Compound, Symmetry, Case, Method, Remark, top zone-centre optical mode [cm⁻¹]
ordered TaSi₀.₅Ge₀.₅, "Pmm2, #25", -, DFT (r2SCAN), without LO-TO splitting, 372
Mg3CdO4, Pm-3m, at 6 GPa, DFT (PBEsol), without LO-TO splitting, 603
Pb₃HgSe₄, "Pm, #6", -, PET-OMat-S+D3(BJ) (machine-learned potential), without LO-TO splitting, 160
B2 NiAl, -, (001)-plane biaxial strain: +1.5%, DFT (PBEsol), without LO-TO splitting, 297